the fragmentation of gaseous TaCl4(OAc) into TaCl4 and OAc⁻ upon electron capture was studied in r2SCAN-D4//ωB97X-D3(BJ) (remark: not checked against measurements), where its thermochemical threshold Eth(0 K) equals 1.26 eV.